Calculated properties

wurtzite gallium(III) nitride (P6₃mc, No. 186), calcium–hydrogen defect pair (Ca_Ga–Hᵢ), charge 0, Cs symmetry, local vibrational mode: the highest of 4, mainly a stretch of N-H
functional: r2SCAN
v = 0 → 1 transition wavenumber in this mode's one-dimensional anharmonic potential: 3265 cm^-1
anharmonic first-overtone frequency: 6373 cm^-1
anharmonic v = 0 → 1 transition wavenumber on deuteration (H → D): 2413 cm^-1
anharmonic isotopic frequency ratio ν_H/νD: 1.353
relative frequency shift due to anharmonicity Δν_anh/ν_harm: -4.5 %

monoclinic hafnium dioxide, vacancy–hydrogen defect pair (V_Hf–Hᵢ), charge -1, at a 3-fold site of O, C1 symmetry, local vibrational mode: the highest of 3, mainly a stretch of O-H
functional: r2SCAN
remark: the structure may be metastable in r2SCAN; the structure changed as it relaxed
v = 0 → 1 transition wavenumber in this mode's one-dimensional anharmonic potential: 3444 cm^-1
anharmonic first-overtone frequency: 6696 cm^-1
anharmonic v = 0 → 1 transition wavenumber on deuteration (H → D): 2545 cm^-1
anharmonic isotopic frequency ratio ν_H/νD: 1.353
relative frequency shift due to anharmonicity Δν_anh/ν_harm: -5.1 %